Compound & Case & Method & Remark & ¹⁷O C_Q [MHz] & Asymmetry ηQ of the quadrupole coupling tensor \\
\hline
a-InGaZnO₄ (low density, 5.24 g/cc) & O atom (bonded to 1 In, 1 Ga and 1 Zn at 1.86 to 2.11 Å), defect-free, quenched sample 1 & r²SCAN & such values missed their lab check; a learned potential made the glass & 4.78 & 0.79 \\